crystal, symmetry, case, method, remark, result
Rb4KF5, I4/m, -, DFT (PBEsol), -, bulk modulus 30 GPa
LaPtAuAl2, -, "(100) thin film, around 9 Å in thickness, indices relative to the ordered structure's axes, outermost Al exchanged for Ga", HSE06 hybrid DFT, -, theoretical band-gap energy 0.00 eV
InPd4Sb3, -, "(010) thin film, around 11 Å in thickness, indices relative to the ordered structure's axes, outermost Sb exchanged for As", HSE06 hybrid DFT, -, D(E) averaged from about 0.2 eV below to about 0.2 eV above EF 0.399 states/eV per atom
monoclinic NiCuS4, C2/c, "2D slab, 2-layer slab", r²SCAN+rVV10, -, mean nearest-neighbor separation 2.110 Å; thickness t measured between outermost atomic centres 4.826 Å; average layer-to-layer distance 3.304 Å
monoclinic ScTl2BiS4, P2/m, "H_i (q = 0), 32-atom supercell, referenced to the pure elements", HSE06 hybrid DFT, doubtful: it includes the strain energy of another functional's geometry, formation energy E_f 1.65 eV
cubic Mo3Zn2N, P4132, -, r2SCAN meta-GGA, -, a-axis length 6.770 Å; crystallographic density Dx 9.259 g cm⁻³; mean nearest-neighbor separation 2.247 Å; shortest interatomic contact 2.116 Å
BaPdInGa, R3m, "(11-20) surface, 8.9 Å film", r2SCAN meta-GGA, doubtful, D(E) averaged from about 0.2 eV below to about 0.2 eV above EF 0.540 states/eV per atom
tetragonal MgAuZn2, I-4m2, -, r²SCAN+SOC, -, D(E) averaged from about 0.2 eV below to about 0.2 eV above EF 0.230 states/eV per atom; average Fermi velocity 11.06 10⁵ m/s